At the PBEsol+DMFT level, triclinic FeN₄ (P-1) (biaxial ε_∥ = -2%, (001) plane) shows a largest lasting moment of a d shell in the paramagnet of 0.224 μB, a largest instantaneous moment of a d shell of 1.324 μB and a mass enhancement of the quasiparticles of 1.408. At the PBEsol level, tetragonal TaTiZnGa (I-4m2) shows an energy of formation of -0.26 eV per atom.